Computed values

rhombohedral Zn<sub>7</sub>Cu<sub>2</sub>Sc<sub>3</sub> (space group R-3m, #166)
functional: r²SCAN
ε<sub>1</sub> at 633 nm: -6.7
optical dielectric constant (imaginary part, 633 nm): 8.6

NiAs-type AlAs (space group P63/mmc)
functional: r²SCAN
ε<sub>1</sub> at 633 nm: 35
optical dielectric constant (imaginary part, 633 nm): 22

tetragonal Au<sub>6</sub>CuMg (space group P4/mmm, #123)
functional: r²SCAN
ε<sub>1</sub> at 633 nm: -11
optical dielectric constant (imaginary part, 633 nm): 3.9

tetragonal PdNi<sub>2</sub>MnN (space group P4/mmm, #123)
functional: r²SCAN
ε<sub>1</sub> at 633 nm: -2.7
optical dielectric constant (imaginary part, 633 nm): 16

YIrGaAl4 (space group P4/mmm)
functional: r²SCAN
ε<sub>1</sub> at 633 nm: 3.1
optical dielectric constant (imaginary part, 633 nm): 17

tetragonal BiSn<sub>6</sub>Ir<sub>5</sub> (space group I4mm, #107)
functional: r²SCAN
ε<sub>1</sub> at 633 nm: 11
optical dielectric constant (imaginary part, 633 nm): 23

trigonal Al<sub>2</sub>Pd<sub>3</sub>NiZr<sub>2</sub> (space group P3m1, #156)
functional: r²SCAN
ε<sub>1</sub> at 633 nm: 9.5
optical dielectric constant (imaginary part, 633 nm): 12

monoclinic Al<sub>5</sub>Ni<sub>2</sub>Ti<sub>4</sub> (space group P2/m, #10)
functional: r²SCAN
ε<sub>1</sub> at 633 nm: -1.6
optical dielectric constant (imaginary part, 633 nm): 25

tetragonal Ga<sub>4</sub>Ca (space group I4/mmm, #139)
functional: r²SCAN
ε<sub>1</sub> at 633 nm: 5.4
optical dielectric constant (imaginary part, 633 nm): 31

monoclinic Pt<sub>4</sub>RhHf (space group C2/m, #12)
functional: r²SCAN
ε<sub>1</sub> at 633 nm: -10
optical dielectric constant (imaginary part, 633 nm): 24

La2Au3SnGe4 (space group P-4m2)
functional: r²SCAN
ε<sub>1</sub> at 633 nm: -4.5
optical dielectric constant (imaginary part, 633 nm): 25

rhombohedral IrFe<sub>3</sub>Zr<sub>2</sub> (space group R-3m, #166)
functional: r²SCAN
ε<sub>1</sub> at 633 nm: -3.1
optical dielectric constant (imaginary part, 633 nm): 28